Simulation summary

With DFT (PBEsol), we obtain for a (223)-oriented surface of cubic TiN (titanium nitride) [Fm-3m, No. 225] (unreconstructed, vicinal to Ti-ended (111), second lowest-energy edge termination in PBEsol at midway chemical potentials, whose least coordinated atom is Ti with 3 neighbours, with 0.33 more N atoms per period than the crystal and its terraces would have) (remark: not checked against measurements) a WF of 4.2 eV. In experiments on TiN (Fm-3m), the work function is 4.7 eV.